First-principles data

At the LAK on r²SCAN geometries level, an In atom (bonded to 6 O; 3.90 Å from the defect) at interstitial H (charge +1; as a hydroxyl; nearest metals Ga at 2.3 Å, Ga at 2.5 Å, In at 3.2 Å, Ga at 3.4 Å and In at 3.5 Å) in amorphous phase of InGaZnO₄ (270 K/ps quench) (remark: such values missed their lab check, which had only other elements; a learned potential made the glass; includes a lasting rearrangement of the glass) shows a ¹¹⁵In NQCC (C_Q) of 133 MHz.